First-principles data

Q: What does MACE-MPA-0 (machine-learned potential) give for LaY2Lu3O9 (No. 8)?
A: The shear modulus (Hill average) is 56.51 GPa, the Young's modulus (Hill average) is 149.6 GPa, the Poisson's ratio (Hill average) is 0.324, the longitudinal speed of sound in a polycrystal is 5.260 km/s, the transverse speed of sound in a polycrystal is 2.686 km/s and the elastic Debye temperature is 372.4 K.

Q: What does EAM (force field) give for PtCo2Pd (No. 156)?
A: The shear modulus (Hill average) is 63.42 GPa, the Young's modulus (Hill average) is 173.4 GPa, the elastic constant C11 is 315.0 GPa, the elastic constant C12 is 195.7 GPa, the elastic constant C13 is 156.1 GPa and the elastic constant C33 is 319.0 GPa.

Task: estimate the DFT-r2SCAN result for InPS2Se2 (No. 1).
Answer: shear modulus (Hill average) 12.21 GPa, Young's modulus (Hill average) 30.55 GPa, Poisson's ratio (Hill average) 0.251, longitudinal speed of sound in a polycrystal 3.120 km/s and transverse speed of sound in a polycrystal 1.799 km/s

Task: estimate the MACE-MPA-0 (machine-learned potential) result for Pt3IrGe4 (No. 12).
Answer: shear modulus (Hill average) 28.41 GPa, Young's modulus (Hill average) 79.77 GPa, Poisson's ratio (Hill average) 0.404, longitudinal speed of sound in a polycrystal 3.680 km/s, transverse speed of sound in a polycrystal 1.476 km/s and elastic Debye temperature 193.6 K

Q: What does EAM (force field) give for NiAg4 (I4/mmm)?
A: The shear modulus (Hill average) is 34.61 GPa, the Young's modulus (Hill average) is 93.93 GPa, the elastic constant C11 is 171.9 GPa, the elastic constant C12 is 65.09 GPa, the elastic constant C13 is 96.43 GPa and the elastic constant C33 is 125.8 GPa.

Task: estimate the MACE-MPA-0 (machine-learned potential) result for MnCo2Pt8 (No. 12).
Answer: shear modulus (Hill average) 87.70 GPa, Young's modulus (Hill average) 234.2 GPa, Poisson's ratio (Hill average) 0.335, longitudinal speed of sound in a polycrystal 4.472 km/s, transverse speed of sound in a polycrystal 2.225 km/s and elastic Debye temperature 303.0 K

Task: estimate the EAM (force field) result for Ti3Ni2Cu (No. 164).
Answer: shear modulus (Hill average) 40.30 GPa, Young's modulus (Hill average) 109.1 GPa, elastic constant C11 217.7 GPa, elastic constant C12 91.41 GPa, elastic constant C13 64.79 GPa and elastic constant C33 245.1 GPa

Task: estimate the MACE-MPA-0 (machine-learned potential) result for IrGa2Al6 (No. 189).
Answer: shear modulus (Hill average) 24.28 GPa, Young's modulus (Hill average) 67.11 GPa, elastic constant C11 139.5 GPa, elastic constant C12 82.79 GPa, elastic constant C13 79.63 GPa and elastic constant C33 103.5 GPa

Task: estimate the MACE-MPA-0 (machine-learned potential) result for FeGaO4 (P21/c) (remark: not the ground state).
Answer: shear modulus (Hill average) 52.06 GPa, Young's modulus (Hill average) 136.2 GPa, Poisson's ratio (Hill average) 0.308, longitudinal speed of sound in a polycrystal 6.077 km/s, transverse speed of sound in a polycrystal 3.203 km/s and elastic Debye temperature 489.4 K

Q: What does PET-OMat-S+D3(BJ) (machine-learned potential) give for In2AlPAs2 (No. 156)?
A: The shear modulus (Hill average) is 29.68 GPa, the Young's modulus (Hill average) is 76.93 GPa, the elastic constant C11 is 107.3 GPa, the elastic constant C12 is 42.94 GPa, the elastic constant C13 is 36.39 GPa and the elastic constant C33 is 119.9 GPa.

Task: estimate the DFT-r2SCAN result for SrHfTeO6 (No. 149).
Answer: shear modulus (Hill average) 47.11 GPa, Young's modulus (Hill average) 122.0 GPa, elastic constant C11 230.8 GPa, elastic constant C12 114.6 GPa and elastic constant C13 53.35 GPa

Q: What does PET-OMAD-S (machine-learned potential) give for Pt2Zn4AlSi (No. 187)?
A: The shear modulus (Hill average) is 46.51 GPa, the Young's modulus (Hill average) is 124.9 GPa, the elastic constant C11 is 228.7 GPa, the elastic constant C12 is 128.9 GPa, the elastic constant C13 is 65.52 GPa and the elastic constant C33 is 225.2 GPa.

Q: What does PET-MAD-S 1.6+D3(BJ) (machine-learned potential) give for Na2PdBr6 (No. 148) (on the lattice of Na2PdCl6)?
A: The shear modulus (Hill average) is 16.08 GPa, the Young's modulus (Hill average) is 43.68 GPa, the elastic constant C11 is 72.43 GPa, the elastic constant C12 is 38.18 GPa, the elastic constant C13 is 43.41 GPa and the elastic constant C33 is 66.66 GPa.

Task: estimate the SevenNet-0 (machine-learned potential) result for ScGeTaO6 (No. 102).
Answer: shear modulus (Hill average) 95.37 GPa, Young's modulus (Hill average) 245.8 GPa, elastic constant C11 255.2 GPa, elastic constant C12 155.7 GPa, elastic constant C13 135.5 GPa and elastic constant C33 402.5 GPa

Q: What does MACE-MPA-0 (machine-learned potential) give for NbMoPt6 (No. 123)?
A: The shear modulus (Hill average) is 91.02 GPa, the Young's modulus (Hill average) is 244.7 GPa, the elastic constant C11 is 363.6 GPa, the elastic constant C12 is 206.4 GPa, the elastic constant C13 is 213.1 GPa and the elastic constant C33 is 362.8 GPa.

Q: What does DFT-PBEsol give for 4H-Si?
A: The shear modulus (Hill average) is 60.91 GPa, the Young's modulus (Hill average) is 150.2 GPa, the elastic constant C11 is 183.6 GPa, the elastic constant C12 is 55.79 GPa and the elastic constant C13 is 41.11 GPa.
When Si (Fd-3m) is measured, the Young's modulus is 163 GPa (single crystal, listed for {111} crack plane). When Si (phase not stated) is measured, the shear modulus is 66.5 GPa (isotropic average).

Task: estimate the SevenNet-0 (machine-learned potential) result for Ba2HfGeO6 (P4/mmm).
Answer: shear modulus (Hill average) 95.81 GPa, Young's modulus (Hill average) 238.6 GPa, elastic constant C11 295.4 GPa, elastic constant C12 72.50 GPa, elastic constant C13 98.58 GPa and elastic constant C33 273.3 GPa

Q: What does PET-OMat-S (machine-learned potential) give for Ga5InP4Sb2 (No. 25)?
A: The shear modulus (Hill average) is 36.98 GPa, the Young's modulus (Hill average) is 91.87 GPa, the Poisson's ratio (Hill average) is 0.242, the Vickers hardness (empirical estimate) is 5.584 GPa, the longitudinal speed of sound in a polycrystal is 4.822 km/s and the transverse speed of sound in a polycrystal is 2.813 km/s.

Task: estimate the DFT-PBEsol result for C3H9Br2ITe (No. 15).
Answer: shear modulus (Hill average) 1.53 GPa, Young's modulus (Hill average) 4.08 GPa, Poisson's ratio (Hill average) 0.332, longitudinal speed of sound in a polycrystal 1.466 km/s and transverse speed of sound in a polycrystal 0.736 km/s

Task: estimate the MACE-MPA-0 (machine-learned potential) result for Nb2WCo5 (No. 44).
Answer: shear modulus (Hill average) 80.38 GPa, Young's modulus (Hill average) 214.6 GPa, Poisson's ratio (Hill average) 0.335, longitudinal speed of sound in a polycrystal 5.530 km/s, transverse speed of sound in a polycrystal 2.755 km/s and elastic Debye temperature 391.2 K

Q: What does PET-OMat-S (machine-learned potential) give for Cs2Hg2Te3 (No. 12)?
A: The shear modulus (Hill average) is 4.47 GPa, the Young's modulus (Hill average) is 11.78 GPa, the Poisson's ratio (Hill average) is 0.317, the longitudinal speed of sound in a polycrystal is 1.729 km/s, the transverse speed of sound in a polycrystal is 0.895 km/s and the elastic Debye temperature is 84.10 K.

Task: estimate the PET-OMAD-S (machine-learned potential) result for Cu2GaAlSe4 (No. 39).
Answer: shear modulus (Hill average) 25.13 GPa, Young's modulus (Hill average) 66.93 GPa, Poisson's ratio (Hill average) 0.332, longitudinal speed of sound in a polycrystal 4.377 km/s, transverse speed of sound in a polycrystal 2.196 km/s and elastic Debye temperature 263.7 K

Q: What does SevenNet-0 (machine-learned potential) give for CoCu15 (No. 187)?
A: The shear modulus (Hill average) is 41.37 GPa, the Young's modulus (Hill average) is 113.2 GPa, the elastic constant C11 is 193.7 GPa, the elastic constant C12 is 117.1 GPa, the elastic constant C13 is 108.7 GPa and the elastic constant C33 is 228.3 GPa.

Q: What does DFT-PBEsol give for CdHg3Zn4Se8 (No. 156)?
A: The shear modulus (Hill average) is 19.20 GPa, the Young's modulus (Hill average) is 51.71 GPa, the elastic constant C11 is 79.75 GPa, the elastic constant C12 is 44.27 GPa, the elastic constant C13 is 39.63 GPa and the elastic constant C33 is 102.0 GPa.

Q: What does SevenNet-0 (machine-learned potential) give for Hg2GePbP4 (No. 82)?
A: The shear modulus (Hill average) is 15.18 GPa, the Young's modulus (Hill average) is 41.68 GPa, the elastic constant C11 is 69.22 GPa, the elastic constant C12 is 46.72 GPa, the elastic constant C13 is 47.16 GPa and the elastic constant C33 is 73.28 GPa.

Task: estimate the PET-OMat-S+D3(BJ) (machine-learned potential) result for AlSe (P63mc).
Answer: shear modulus (Hill average) 17.98 GPa, Young's modulus (Hill average) 44.56 GPa, elastic constant C11 89.03 GPa, elastic constant C12 25.55 GPa, elastic constant C13 8.60 GPa and elastic constant C33 31.60 GPa

Q: What does MACE-MPA-0 (machine-learned potential) give for IrAlO4 (No. 59)?
A: The shear modulus (Hill average) is 85.83 GPa, the Young's modulus (Hill average) is 224.4 GPa, the highest zone-centre vibration of the computed cell is 657.2 cm⁻¹, the energy relative to the I41md order is -7.181 meV/atom, the Poisson's ratio (Hill average) is 0.307 and the longitudinal speed of sound in a polycrystal is 6.311 km/s.

Task: estimate the MACE-MPA-0 (machine-learned potential) result for Li4CoSn2S7 (No. 5).
Answer: shear modulus (Hill average) 16.95 GPa, Young's modulus (Hill average) 43.53 GPa, Poisson's ratio (Hill average) 0.284, longitudinal speed of sound in a polycrystal 4.336 km/s, transverse speed of sound in a polycrystal 2.382 km/s and elastic Debye temperature 283.1 K

Q: What does MACE-MPA-0 (machine-learned potential) give for Pd3Ni3Cd2 (Pmmm)?
A: The shear modulus (Hill average) is 47.79 GPa, the Young's modulus (Hill average) is 127.1 GPa, the Poisson's ratio (Hill average) is 0.330, the longitudinal speed of sound in a polycrystal is 4.328 km/s, the transverse speed of sound in a polycrystal is 2.180 km/s and the elastic Debye temperature is 296.0 K.

Task: estimate the DFT-r2SCAN result for In3AlP3As (Pmm2) (on the lattice of Ga3AlP3As).
Answer: shear modulus (Hill average) 28.98 GPa, Young's modulus (Hill average) 81.45 GPa, Poisson's ratio (Hill average) 0.405, longitudinal speed of sound in a polycrystal 5.821 km/s and transverse speed of sound in a polycrystal 2.326 km/s

Q: What does SevenNet-l3i5 (machine-learned potential) give for Sr2ScAuO6 (Fm-3m)?
A: The shear modulus (Hill average) is 65.13 GPa, the Young's modulus (Hill average) is 167.6 GPa, the elastic constant C11 is 231.4 GPa, the elastic constant C12 is 80.96 GPa, the elastic constant C44 is 59.15 GPa and the Poisson's ratio (Hill average) is 0.287.

Q: What does PET-OMat-S (machine-learned potential) give for LuMgF5 (No. 15)?
A: The shear modulus (Hill average) is 40.64 GPa, the Young's modulus (Hill average) is 105.6 GPa, the Poisson's ratio (Hill average) is 0.299, the longitudinal speed of sound in a polycrystal is 5.309 km/s, the transverse speed of sound in a polycrystal is 2.843 km/s and the elastic Debye temperature is 393.3 K.